We ran r2SCAN + SOC on C12H10Cl2N2O6 in P-1 and found that its valence spin splitting is 0.00 meV, its valence spin splitting coefficient α is 0.00 eV Å, its conduction spin splitting is 0.00 meV and its conduction spin splitting coefficient α is 0.00 eV Å. When Cl6 K2 Sn1 Tl2 in C2/m is calculated with r2SCAN+rVV10 shifted to the HSE06 gap, the refractive index at 589 nm (at 32° from a) is 1.91, the refractive index at 589 nm (along b) is 1.98 and the refractive index at 589 nm (at 51° from c) is 2.00. We ran r²SCAN on SrIr2PdGa4 in R-3m and found that its quadrupole coupling size (Pd) is 10.1 MHz and its highest NQR line (Pd) is 3.03 MHz. We ran r2SCAN+U on Mg1 Ni2 O4 in Cm and found that its elastic constant (C46) is 14.9 GPa.